Computed values

(010) monoclinic titanium vanadium silicide Ti2V3Si4 surface [No. 14], 6.4 Å film by SevenNet-0 (machine-learned potential) => surface energy σ 2.31 J m⁻²
rhombohedral Sn4SbP2 [No. 166], Al_Sn defect (6-fold site), 1 in 16 by rev-vdW-DF2 (remark: doubtful: it includes the strain energy of another functional's geometry) => ΔE_sub -0.11 eV
rhombohedral PtAg3 intermetallic [No. 166], (11-20) surface plane, 8.4 Å film by HISS (remark: doubtful: it includes the strain energy of another functional's geometry) => surface energy σ 1.17 J m⁻²
monoclinic Ta7Mo intermetallic [No. 12], Nb_Ta defect (next to 8 Ta), 1 in 28 by DFT-HSE06 => electronic density of states near the Fermi level (within about 0.4 eV) 0.970 states/eV per atom
tetragonal lithium copper tantalum telluride Li2CuTaTe4 [No. 111] by DFT-r2SCAN => elastic constant C44 5.16 GPa, maximum phonon frequency at Γ (simulation cell) 355.5 cm-1, ν (Hill average) 0.272, polycrystalline longitudinal sound velocity 2.077 km/s, aggregate shear-wave velocity VS 1.162 km/s, Debye temperature ΘD from the average sound velocity 120.5 K
tetragonal strontium ruthenium phosphide SrRu2P2 [No. 139], Ir_Ru defect, 1 in 10 by r2SCAN+rVV10 => ΔE_sub 0.06 eV
Mg5Ni3O8 [R-3m], neutral Ni-on-Mg antisite (site 1 of 3), 32-atom cell by PBEsol+DMFT => maximum long-time d-shell magnetic moment in the paramagnetic phase 1.888 Bohr magnetons, max. instantaneous d moment 1.915 Bohr magnetons
trigonal TaSn2SSe5 [No. 156], neutral V_Se defect (site 4 of 5), 36-atom cell by rVV10 => electronic density of states near the Fermi level (within about 0.4 eV) 0.319 states/eV per atom
monoclinic CoRh3Ni4Cu6 intermetallic [No. 6] by DFT-PBEsol => magnetization M 0.40 μB/atom
hexagonal niobium tungsten molybdenum telluride NbWMo2Te8 [No. 187], Bi_Te defect (site 1 of 4), 1 in 32 by DFT-r2SCAN (remark: doubtful: the cells may differ in a second way, such as a distortion that only some of them made, so their differences needn't come from the stated change) => electronic density of states near the Fermi level (within about 0.4 eV) 0.364 states/eV per atom
trigonal AuCu3Sn2Bi2 intermetallic [No. 156] by DFT-PBEsol => elastic constant C33 145.4 GPa, elastic constant C44 38.30 GPa, ν (Hill average) 0.352, polycrystalline longitudinal sound velocity 3.473 km/s, aggregate shear-wave velocity VS 1.659 km/s, Debye temperature ΘD from the average sound velocity 202.5 K
rhombohedral lead aluminum zirconium oxide PbAl2ZrO6 [No. 146] by DD-r2SCANH => theoretical width of the largest electronic gap close to EF 5.094 eV, theoretical energy of the lowest unoccupied state relative to the highest occupied state 5.094 eV
rhombohedral potassium indium oxide KInO2 [No. 166], neutral V_K defect, 28-atom cell, from the pure elements by SevenNet-l3i5 (machine-learned potential) => defect formation energy 2.18 eV
monoclinic Ba2Zn3HgAl2Ge2 [No. 5] by DFT-r2SCAN => mean separation ⟨d⟩ between zinc and its 4 closest neighbors 2.642 Å, mean separation ⟨d⟩ between mercury and its 4 closest neighbors 2.713 Å
In3AlAs4 [P3m1], neutral In-on-Al antisite, 32-atom cell by DFT-r2SCAN => average displacement of first-nearest-neighbor atoms away from the defect site 0.124 Å, maximum host-atom displacement 0.144 Å
orthorhombic hafnium molybdenum oxide HfMoO4 [No. 65], neutral V_O defect (next to 1 Hf and 2 Mo), 24-atom cell by DFT-HSE06 => total magnetization of the cell 8 Bohr magnetons, largest atomic spin magnetic moment 1.258 Bohr magnetons
monoclinic PtI2Br [No. 15] by PET-OMat-S+D3(BJ) (machine-learned potential) => G_VRH 12.17 GPa, VRH-averaged elastic modulus E 31.01 GPa, maximum phonon frequency at Γ (simulation cell) 210.7 cm-1, alloy formation enthalpy from the C2/c parent compounds PtI3 and PtBr3 24.90 meV/atom, ν (Hill average) 0.274, polycrystalline longitudinal sound velocity 2.339 km/s
SnZnSe2 [P63mc] by r2SCAN+D3(BJ) => unit-cell edge length a 3.966 Å, unit cell dimension c 16.09 Å
monoclinic Co2Pt6Cu5Ni3 intermetallic [No. 5] by EAM (force field) => G_VRH 54.96 GPa, VRH-averaged elastic modulus E 150.4 GPa, maximum phonon frequency at Γ (simulation cell) 266.5 cm-1, ν (Hill average) 0.368, polycrystalline longitudinal sound velocity 4.175 km/s, aggregate shear-wave velocity VS 1.906 km/s
(10-10) trigonal cadmium cobalt fluoride CdCo2F6 surface [No. 162], 4.5 Å film by r2SCAN+rVV10 => magnetization M 0.67 μB/atom
(111) cubic nickel indium carbide Ni6In2C surface [No. 225], 17.3 Å film by mBEEF (remark: doubtful: it includes the strain energy of another functional's geometry) => surface energy σ 1.33 J m⁻²
BaSrPbV2O8 [R3m] by LAK (remark: doubtful: it includes the strain energy of another functional's geometry) => formation energy -2.87 eV atom⁻¹
monoclinic yttrium gallium telluride Y6GaTe5 [No. 12], La_Y defect (site 1 of 2), 1 in 18 by DFT-PBEsol => electronic density of states near the Fermi level (within about 0.4 eV) 0.425 states/eV per atom
trigonal titanium tantalum aluminum carbide Ti2Ta2AlC3 [No. 156], N_C defect (site 2 of 6), 4.17% N by HISS => electronic density of states near the Fermi level (within about 0.4 eV) 0.213 states/eV per atom